## CdGeN2 (space group I-42d), Ge_Cd defect
DD-RSH-CAM results
remark: further charges may be stable
trap level E_t − E_v (2+/+): 2.18 eV
trap depth E_c − E_t (2+/+): 0.06 eV
trap level E_t − E_v (+/0): 2.23 eV
trap depth E_c − E_t (+/0): 0.02 eV

## Cd2ZnSe3 (space group Imm2), Va_Cd defect
r2SCAN+rVV10 with HSE06 band edges results
trap level E_t − E_v (-/2-): 0.87 eV
trap depth E_c − E_t (-/2-): 0.84 eV

## TiSn3O8 (space group Immm), Al_Ti defect
r2SCAN with HSE06 band edges results
remark: further charges may be stable
trap level E_t − E_v (0/-): 0.78 eV
trap depth E_c − E_t (0/-): 2.99 eV

## TeSe5 (space group C2), Va_Te defect
r2SCAN+rVV10 with HSE06 band edges results
remark: further charges may be stable; From another starting structure this defect rearranged the whole cell, so a lower form exists, its energies are upper limits, and its levels may be wrong
trap level E_t − E_v (2+/+): 0.00 eV
trap depth E_c − E_t (2+/+): 1.38 eV
trap level E_t − E_v (+/-): 0.26 eV
trap depth E_c − E_t (+/-): 1.12 eV
trap level E_t − E_v (-/2-): 0.67 eV
trap depth E_c − E_t (-/2-): 0.71 eV

## PbIBr (space group Pnma), Tm on Pb's site
DFT-HSE06 results
remark: 4f levels left out
trap level E_t − E_v (+/-): 2.86 eV
trap depth E_c − E_t (+/-): 0.39 eV

## In4AsP3 (space group Amm2), Va_P defect, site 4d at 0 0.25 0.62
r2SCAN+rVV10 with HSE06 band edges results
remark: further charges may be stable
trap level E_t − E_v (+/-): 0.78 eV
trap depth E_c − E_t (+/-): 0.32 eV

## ScAl7N8 (space group Cm), Cr_Sc defect
r2SCAN with HSE06 band edges results
trap level E_t − E_v (0/-): 4.15 eV
trap depth E_c − E_t (0/-): 1.20 eV
trap level E_t − E_v (-/2-): 5.18 eV
trap depth E_c − E_t (-/2-): 0.17 eV

## PbFCl-type SrClF, H_i defect
DD-RSH-CAM results
trap level E_t − E_v (+/-): 5.91 eV
trap depth E_c − E_t (+/-): 3.50 eV

## Ba2Bi2O5 (space group P2_1/c), Sn_Bi defect
r2SCAN with HSE06 band edges results
trap level E_t − E_v (+/-): 1.85 eV
trap depth E_c − E_t (+/-): 1.09 eV

## Cd4Te3Se (space group Pmm2), F_Te defect, site 1c at 0.5 0 0.26
DFT-HSE06 results
remark: further charges may be stable
trap level E_t − E_v (+/-): 1.36 eV
trap depth E_c − E_t (+/-): 0.04 eV

## monoclinic ZrO2 (space group P21/c), Al on Zr's site next to N on O's site
DFT-HSE06 results
remark: Al_Zr–N_O(+6) has rearranged away from the named sites; Al_Zr–N_O(+6) may not be converged; Al_Zr–N_O(+4) has rearranged away from the named sites
trap level E_t − E_v (6+/4+): 0.84 eV
trap depth E_c − E_t (6+/4+): 4.37 eV

## RbIn5S8 (space group C2/m), H_i defect
DD-RSH-CAM results
remark: further charges may be stable
trap level E_t − E_v (+/0): 2.74 eV
trap depth E_c − E_t (+/0): 0.00 eV

## ScAlN2 (space group Pmc2_1), Va_N defect, site 2a at 0 0.18 0.56
r2SCAN with HSE06 band edges results
trap level E_t − E_v (3+/2+): 0.71 eV
trap depth E_c − E_t (3+/2+): 3.51 eV
trap level E_t − E_v (2+/+): 1.33 eV
trap depth E_c − E_t (2+/+): 2.89 eV
trap level E_t − E_v (+/0): 2.80 eV
trap depth E_c − E_t (+/0): 1.42 eV

## SnGeO4 (space group I4_1md), Ge_Sn defect
DD-RSH-CAM results
trap level E_t − E_v (2+/+): 0.48 eV
trap depth E_c − E_t (2+/+): 3.88 eV
trap level E_t − E_v (+/0): 1.26 eV
trap depth E_c − E_t (+/0): 3.10 eV

## Cu2Ga2Se3S (space group C2), Ni on Cu's site
DFT-HSE06 results
trap level E_t − E_v (+/0): 0.37 eV
trap depth E_c − E_t (+/0): 1.17 eV

## AgCuCdSnSe4 (space group I-4), Mg_Cu defect
r2SCAN+rVV10 with HSE06 band edges results
trap level E_t − E_v (+/0): 0.61 eV
trap depth E_c − E_t (+/0): 0.01 eV

## Mg3WN4 (space group Pmn2_1), W_i defect
r2SCAN with HSE06 band edges results
trap level E_t − E_v (2+/+): 2.68 eV
trap depth E_c − E_t (2+/+): 2.15 eV
trap level E_t − E_v (+/0): 3.34 eV
trap depth E_c − E_t (+/0): 1.49 eV
trap level E_t − E_v (0/-): 3.65 eV
trap depth E_c − E_t (0/-): 1.17 eV

## InAlN2 (space group I-42d), Sn on In's site
DFT-HSE06 results
trap level E_t − E_v (+/0): 2.51 eV
trap depth E_c − E_t (+/0): 0.03 eV

## BiSb3Se6 (space group P21/m), Bi vacancy
DFT-HSE06 results
trap level E_t − E_v (+/3-): 0.14 eV
trap depth E_c − E_t (+/3-): 0.69 eV

## Zn2Sn2As3P (space group C2), C_P defect
DFT-HSE06 results
trap level E_t − E_v (0/-): 0.02 eV
trap depth E_c − E_t (0/-): 0.95 eV

## BaMg(CO3)2 (space group R-3), Va_Ba defect
DFT-HSE06 results
remark: further charges may be stable
trap level E_t − E_v (-/2-): 0.83 eV
trap depth E_c − E_t (-/2-): 5.43 eV

## Mg2ZnSe2S (space group Cmc2_1), S_Se defect
r2SCAN with HSE06 band edges results
trap level E_t − E_v (+/0): 0.15 eV
trap depth E_c − E_t (+/0): 3.39 eV

## Cu2CdGeSeS3 (space group Cm), Fe on Cu's site
r2SCAN with HSE06 band edges results
remark: further charges may be stable
trap level E_t − E_v (+/0): 1.10 eV
trap depth E_c − E_t (+/0): 0.31 eV

## rutile GeO2, (Va_Ge–Sb_Ge) defect complex
DFT-HSE06 results
remark: the host may rearrange around Sb_Ge–v_Ge(+1); the host may rearrange around Sb_Ge–v_Ge(0)
trap level E_t − E_v (+/0): 1.28 eV
trap depth E_c − E_t (+/0): 2.46 eV